GGA-PBE run on CuInSi (space group I4mm) (remark: doubtful) finished: mean Fermi velocity = 10.28 10⁵ m/s
GGA-PBEsol run on PdNi2 (space group P-3m1) finished: mean Fermi velocity = 2.545 10⁵ m/s, spin polarisation near the Fermi level = -77.45 %, shear modulus (Hill average) = 88.30 GPa, Young's modulus (Hill average) = 232.6 GPa, elastic constant C11 = 346.2 GPa, elastic constant C12 = 155.6 GPa
GGA-PBE run on full-Heusler MnCo2Sb finished: mean Fermi velocity = 5.408 10⁵ m/s, largest spin moment on one atom = 3.463 μB
r²SCAN+rVV10 run on B1 GeC finished: mean Fermi velocity = 7.175 10⁵ m/s
r²SCAN run on ScNbH2 (space group Pmmm), +2.4% uniaxial strain along [100], other dimensions held (remark: doubtful) finished: mean Fermi velocity = 3.381 10⁵ m/s
GGA-PBE run on MgAl (space group R-3m) (remark: doubtful) finished: mean Fermi velocity = 12.02 10⁵ m/s
GGA-PBEsol run on PdAu (space group R-3m), +1% biaxial strain in the (0001) plane finished: mean Fermi velocity = 4.847 10⁵ m/s, energy relative to the unstrained cell = 2.533 meV/atom, mean in-plane stress, positive in tension = 2.401 GPa
GGA-PBEsol run on RuRh (space group R-3m), -0.75% biaxial strain in the (11-20) plane finished: mean Fermi velocity = 6.125 10⁵ m/s